First-principles data

Pb3CdSe4 in Amm2 (at 2 GPa) was studied in LDA (VWN), where its theoretical smallest direct gap equals 0.589 eV.